Calculated properties

When the (103) face of GaCsSb₄ [Pnma, No. 62] is calculated with r²SCAN, the surface energy is 0.4 J/m².
When Ru₂LaSi₂ [I4/mmm, No. 139] is calculated with r²SCAN, with independent particles, the film's extinction coefficient k at 365 nm is 2.00 and the film's refractive index n at 365 nm is 2.67.
When CuBe [Pm-3m] is calculated with r²SCAN+rVV10, the bulk modulus is 159 GPa.
When MoWS₈ [Amm2, No. 38] is calculated with vdW-DF-cx, the volume is 20 Å³ per atom.
When CmVO₄ [I4₁/amd, No. 141] is calculated with Boltzmann equation in r²SCAN+U (remark: without scattering by spins), the ratio of the best direction's lattice thermal conductivity to the worst's at 300 K by the Boltzmann equation in r2SCAN+U is 1.20, the lattice thermal conductivity in its worst direction at 300 K by the Boltzmann equation in r2SCAN+U is 7.35 W/(m K) and the mean lattice thermal conductivity in r2SCAN+U at 300 K is 7.84 W/(m K).
We ran G0W0 with spin-orbit coupling on SnCa₂GeTe₄ [Cmmm, No. 65] and found that its calculated band gap is 0.6 eV.
When titanium dioxide-II is calculated with first-order quasi-harmonic phonons in HSE06 (with r²SCAN's k-mesh correction), the lowest thermal expansion in any direction at 300 K by HSE06 is 5.0 10⁻⁶/K.
We ran r²SCAN on Zr3Ti2Pt3 [P63/mcm] and found that its energy of formation is -1.0 eV per atom.
We ran r²SCAN on the (001) face of ZnK₄SeS₂ [P2₁/c, No. 14] and found that its surface energy is 0.2 J/m².
In the lab, Cs2TiCl6 (Fm-3m) shows a formation enthalpy of -1797 kJ/mol. When Cs2TiCl6 [Fm-3m] is calculated with r²SCAN+rVV10, the energy of formation is -2.2 eV per atom.
We ran DD-RSH-CAM with spin-orbit coupling on Sr2Sn2V4WMoO22 [P1] and found that its calculated excess of the least direct gap over the band gap by DD-RSH-CAM is 0.11 eV.
When FeNi₂S₂ [C2, No. 5] is calculated with r²SCAN, the largest atomic moment is 2.95 μB, the magnetisation is 0.00 T, the size of the spin polarisation at Fermi level is 0.00 % and the lead of parallel spins over the best other order is -178 meV per magnetic atom.